{"formula": "Hf3B4N", "sg": "R-3m", "xc": "r²SCAN", "mass per unit volume [g/cm3]": 11.90, "decomposition energy ΔEd (compound minus competing phases) [meV/atom]": 33, "cohesive energy Ec [eV/atom]": 7.33, "density of states at the Fermi level [per eV per atom]": 0.17}
{"formula": "GeAsP", "sg": "Pbam", "case": "temperature: 300", "xc": "r2SCAN+rVV10", "c-axis phonon thermal conductivity κph at T = 300 K (Boltzmann transport equation, r²SCAN meta-GGA) [W/m·K]": 38.30}
{"formula": "BeCP2", "sg": "I-42d", "case": "temperature: 300", "xc": "Boltzmann equation in the hybrid HSE06", "orientation-averaged phonon thermal conductivity at 300 K calculated with the HSE06 hybrid functional [W/m·K]": 180.2, "κL along the lowest-κ direction at 300 K (HSE06, BTE) [W/m·K]": 176.76, "highest-to-lowest directional ratio of lattice thermal conductivity κl at 300 K obtained by solving the BTE with HSE06": 1.06, "mean frequency-normalised phonon linewidth at 300 K from HSE06 Boltzmann transport [%]": 0.20, "relative weight of the Wigner coherence term in κ_lat at 300 K (BTE with the HSE06 hybrid functional) [%]": 0.00}
{"formula": "Cs2Rb3KTa2O8", "sg": "R3", "xc": "r²SCAN", "formation energy [eV/atom]": -2.4}
{"formula": "LiMg2AlO4(021) slab", "sg": "Cmmm", "xc": "r2SCAN+rVV10", "ionization energy [eV]": 5.8}
{"formula": "Cu7Ni4Ti2VO14", "sg": "C2/m", "xc": "r²SCAN", "average volume per atom [Å^3/atom]": 11}
{"formula": "alpha-NdB3O6", "xc": "PBEsol", "formation energy [eV/atom]": -2.8}
{"formula": "Rb2Ge4O9", "sg": "P63/m", "xc": "r2SCAN0", "total magnetic moment per atom [μB/atom]": 0.0}